First-principles data

HSE06 gives an interstitial H atom adjacent to Ga-site Si in zinc-blende gallium arsenide (charge +1, spin 1/2, about C3v symmetry, nucleus: As with 4 Ga at 2.44 to 2.45 Å, 8.5 Å from the atom with the most spin, mean of 3 alike) (remark: this charge is never the stable one; the isotropic part lacks core polarization; in a test radical the isotropic part was over 25% off the all-electron value) an arsenic-75 hyperfine tensor eigenvalue with the smallest absolute value of 12.3 MHz, an intermediate-magnitude principal value of the ⁷⁵As hyperfine tensor of 12.5 MHz and an arsenic-75 hyperfine tensor eigenvalue with the largest absolute value of 19.2 MHz.